Computed values

Q: What does optPBE-vdW give for MgCdSeS (Pc)?
A: The E_form is -0.99 eV/atom.

Q: What does PBEsol+U give for DyYV2O8 (I-4m2)?
A: The largest single-site spin moment (m_max) is 4.937 μ_B.